At the DFT (LDA) level, tetragonal (P42/nmc) ZrO2 with Tb on 12.5% of the cation sites and compensating vacancies on 3.12% of the O sites (stress-free, one quasi-random Zr28Tb4O62 cell) (remark: the same calculation in r2SCAN+rVV10 missed its lab check; a more distorted form of the stress-free polar phase is lower) shows a ΔE relative to the polar Pca2_1 phase of -73.1 meV per formula unit.

According to r2SCAN+rVV10, tetragonal P42/nmc Hf0.25Zr0.75O2 with Gd substituting 6.25% of the cation sites and charge-compensating vacancies on 1.56% of the O sites (unstressed, disorder represented by a single Zr23Hf7Gd2O63 quasirandom cell) (remark: this method missed its lab check) has a ΔE relative to the polar Pca2_1 phase of 7.6 meV per formula unit.